Computed values

Within r2SCAN, UPd2Al3 (P6/mmm) (remark: not the ground state) is found to have a N(E) within ~0.2 eV of EF of 0.714 states/eV per atom, a spin polarisation near the Fermi level of 48.12 % and a max. atomic spin moment ms of 2.217 μB. Experimentally, it has an ordered moment of 0.85 μB (hexagonal, for U).
Within r2SCAN, Cs₂KTiF₆ (Fm3̄m) (biaxially strained by -1.5% in the (111) plane) (remark: doubtful: the cells may be in different spin or electronic states, so their differences needn't come from the stated change) is found to have a N(E) within ~0.2 eV of EF of 0.558 states/eV per atom and an elastic strain energy of -7.217 meV/atom.
Within r2SCAN, Mo5Cr3 (Cmmm) is found to have a N(E) within ~0.2 eV of EF of 0.577 states/eV per atom.
Within HSE06, CaAg₆Ge₂ (P4/mmm) (biaxially strained by +2% in the (001) plane) is found to have a N(E) within ~0.2 eV of EF of 0.233 states/eV per atom, an elastic strain energy of 3.938 meV/atom and a direction-averaged in-plane stress σip (positive for tension) of 1.419 GPa.
Within r²SCAN+rVV10, ordered TiS₁.₅Te₀.₅ (P3m1) (pressurized to 6 GPa) is found to have a N(E) within ~0.2 eV of EF of 0.312 states/eV per atom.
Au₂Ag₆As (Immm) was studied in PBEsol, where its N(E) within ~0.2 eV of EF equals 0.306 states/eV per atom, its Voigt–Reuss–Hill shear modulus equals 28.90 GPa, its Hill-averaged Young's modulus equals 80.55 GPa, its ν_VRH equals 0.393, its speed of sound (longitudinal, polycrystalline) equals 3.672 km s⁻¹ and its polycrystalline shear wave velocity equals 1.540 km s⁻¹.
Within LAK, W₂ReSSe₅ (Cm) is found to have a N(E) within ~0.2 eV of EF of 0.426 states/eV per atom.
Within SCAN+rVV10, Fe4CoIn2 (R-3m) is found to have a N(E) within ~0.2 eV of EF of 0.581 states/eV per atom, a spin polarisation near the Fermi level of -38.55 % and a max. atomic spin moment ms of 2.682 μB.
FePdS2 (P-6m2) (-2% uniaxial strain along [0001]) was studied in r2SCAN, where its N(E) within ~0.2 eV of EF equals 0.519 states/eV per atom, its avg. Fermi velocity vF equals 3.956 10⁵ m/s, its spin polarisation near the Fermi level equals 28.83 % and its max. atomic spin moment ms equals 2.548 μB.
TlInSe (C2/m) (+1.5% biaxial strain in the (001) plane) was studied in TM, where its N(E) within ~0.2 eV of EF equals 0.200 states/eV per atom.
Within HSE12s, NpCo2 (Fd-3m) is found to have a N(E) within ~0.2 eV of EF of 0.461 states/eV per atom.
Hf6CrSn2 (P-62m) was studied in PBEsol, where its N(E) within ~0.2 eV of EF equals 0.857 states/eV per atom.
Within PBEsol, TaAsSe (P4/nmm) (same cell size and shape as UAsSe) is found to have a N(E) within ~0.2 eV of EF of 0.743 states/eV per atom.
MgPd5Sn (P4/mmm) was studied in AM05, where its N(E) within ~0.2 eV of EF equals 0.608 states/eV per atom.
Within r2SCAN, Y₄AuHg (P4/mmm) (same cell size and shape as Y₄AuZn) is found to have a N(E) within ~0.2 eV of EF of 1.651 states/eV per atom, a Voigt–Reuss–Hill shear modulus of 26.26 GPa, a Hill-averaged Young's modulus of 69.35 GPa, a C11 of 98.31 GPa, a C12 of 47.60 GPa and a C13 of 53.44 GPa.
Within r2SCAN, Fe4Co2SiGe (P-4m2) (+6.75% shear strain between [001] and [100]) is found to have a N(E) within ~0.2 eV of EF of 0.609 states/eV per atom, a spin polarisation near the Fermi level of -29.64 %, a max. atomic spin moment ms of 2.823 μB, an elastic strain energy of 23.87 meV/atom and a shear stress τ of 10.18 GPa.
Within r2SCAN, SiS3 (P21/m) (at 1.5 GPa) is found to have a N(E) within ~0.2 eV of EF of 0.229 states/eV per atom.
Within PBEsol, NbNiGe (P4/nmm) is found to have a N(E) within ~0.2 eV of EF of 0.843 states/eV per atom.
Within PBEsol, CuInSn (P4mm) (pressurized to 4 GPa) is found to have a N(E) within ~0.2 eV of EF of 0.396 states/eV per atom.
ordered La₃InSn₀.₅Ge₀.₅ (F222) was studied in r2SCAN, where its N(E) within ~0.2 eV of EF equals 0.777 states/eV per atom.
TaCr₂InB₄ (Pmmm) was studied in HSE06, where its N(E) within ~0.2 eV of EF equals 0.294 states/eV per atom.
Within r2SCAN, LaCoPtSi₂ (P4/nmm) is found to have a N(E) within ~0.2 eV of EF of 0.499 states/eV per atom, a spin polarisation near the Fermi level of 0.27 %, a Voigt–Reuss–Hill shear modulus of 63.07 GPa, a Hill-averaged Young's modulus of 164.2 GPa, a C11 of 236.7 GPa and a C12 of 72.98 GPa.
Within r2SCAN, TiRh₃ (Pm3̄m) (remark: doubtful: the k-mesh, or the interpolation on it, may be too coarse) is found to have a N(E) within ~0.2 eV of EF of 0.864 states/eV per atom.
Within SCAN, L12 NbCo₃ (Pm3̄m) (uniaxial strain ε = +1.6% along [001]) is found to have a N(E) within ~0.2 eV of EF of 0.704 states/eV per atom and an avg. Fermi velocity vF of 3.015 10⁵ m/s.